Q: What does PBEsol give for Sc on Ta's site at the 1/2⟨111⟩ screw dislocation in Ta [Im-3m] (Burgers vector 1/2⟨111⟩, line along ⟨111⟩, one defect per 8.5 Å of line)?
A: The Sc nearest-neighbour distance in bulk is 2.89 Å and the net charge on the scandium atom from Löwdin population analysis, in the bulk is 0.31 e.